[BEEF-vdW on rescaled rev-vdW-DF2 geometries] P migration toward the Ni/Si-terminated (111) face of NiSi from just beneath it, lattice parameters ordered b < a < c, 1.3 atoms nm⁻² P, P moving from its lowest-energy site at 0–2.15 Å depth up to its lowest-energy site on the surface (remark: not checked against measurements; metastable, as a structure with a displaced host atom lies over 1 eV lower; the saddle leads to a state with a displaced host atom; not the effective barrier, as the route passes a lower minimum that would trap the atom): saddle-point energy relative to the initial site, ZPE not included = 0.03 eV